Calculated properties

Ga5Al3N5P3 (space group No. 156), In-on-Ga substitution (site 4 of 5), 1-in-15 replacement | HSE | substitution energy: 1.83 eV
MgScAu2Si2 (space group No. 38), Ge-on-Si substitution, 1-in-8 replacement | r²SCAN | density of states within about 0.4 eV of the Fermi level: 0.297 states/eV per atom